{"formula": "KIrF6", "sg": "R-3m", "case": "(11-20) surface, 3.8 Å film", "xc": "r²SCAN+SOC", "largest atomic spin magnetic moment [Bohr magnetons]": 1.086, "largest absolute orbital contribution to an atom's magnetic moment [Bohr magnetons]": 0.280}
{"formula": "Cs2Rb2RhO4", "sg": "Cm", "xc": "WC", "largest atomic spin magnetic moment [Bohr magnetons]": 1.415}
{"formula": "zircon-type dysprosium vanadate(110) slab", "case": "thickness t = 5.0 Å", "xc": "HSE06", "largest atomic spin magnetic moment [Bohr magnetons]": 4.918}
{"formula": "PbMn2Cl6(11-20) slab", "sg": "P-31m", "case": "thickness t = 6.4 Å", "xc": "PBEsol", "remark": "doubtful: the result may have an error that comes from the set-up or the analysis", "largest atomic spin magnetic moment [Bohr magnetons]": 4.305}
{"formula": "YSeO3F", "sg": "P21/c", "case": "substitutional phosphorus impurity at the oxygen site (P_O) (3-fold site), substituted fraction x = 1/12", "xc": "HSE06", "remark": "doubtful: the result may have an error that comes from the set-up or the analysis", "largest atomic spin magnetic moment [Bohr magnetons]": 0.418}
{"formula": "H2CuFe2As2O10", "sg": "P-1", "xc": "r²SCAN+rVV10", "remark": "not the ground state", "largest atomic spin magnetic moment [Bohr magnetons]": 4.034}
{"formula": "FrRhF6", "sg": "R-3", "xc": "HSE06", "largest atomic spin magnetic moment [Bohr magnetons]": 1.201}
{"formula": "ScInMn2O6", "sg": "R3", "xc": "r²SCAN+rVV10", "largest atomic spin magnetic moment [Bohr magnetons]": 4.016}
{"formula": "VS2N3Cl2", "sg": "P-1", "case": "substitutional phosphorus impurity at the nitrogen site (P_N) (next to 1 S and 1 V), 16.7% P-doped", "xc": "TM", "remark": "doubtful: differences from other cells or methods may come from unequal k-meshes, smearings or other settings", "largest atomic spin magnetic moment [Bohr magnetons]": 0.960}
{"formula": "RbLiSnF6", "sg": "P312", "case": "neutral hydrogen at an interstitial site (H_i), 27-site supercell", "xc": "PBEsol", "remark": "doubtful: two programs disagree under PBEsol", "largest atomic spin magnetic moment [Bohr magnetons]": 0.173}
{"formula": "LiFeSi2O6 pyroxene", "sg": "C2/c", "xc": "PBEsol", "remark": "not the ground state", "largest atomic spin magnetic moment [Bohr magnetons]": 3.885}
{"formula": "Co2V2O7 (cobalt pyrovanadate)", "sg": "C2/m", "case": "(010) facet, thickness t = 12.7 Å", "xc": "r²SCAN", "largest atomic spin magnetic moment [Bohr magnetons]": 2.602}